DFT results

Formula; System; Method; Remark; Relative energy of the final state, referenced to the neutral passivated site and a Ge VBM hole [eV]
a Si dangling bond (backed by two O and one Ge) near the interface of SiO2 on Ge(001); 1.1 Å into the amorphous SiO2 from interface 2, total charge +1, reaction: Si-H → bare Si + H in a nearby bond; hybrid DFT (HSE06); "one path at one site in one model; this method missed its lab check"; 2.25